Computed values

H-terminated Si(100)-(2×1) (one H per dimer atom), surface Si atom (bonded to 3 Si, and to Mo of the adsorbate; 0.1 Å below the adsorbate-free surface's top heavy atom) beside the adsorbed product of the step Si-H* + MoO2Cl2 → Si-MoO2Cl* + HCl, adsorbate coverage of 0.85 per nm² by r2SCAN+rVV10 (remark: the product may have lower forms) -> d_min(Si–Si) 2.36 Å, longest Si–Si bond length 2.41 Å, bond length between surface Si and adsorbate Mo 2.55 Å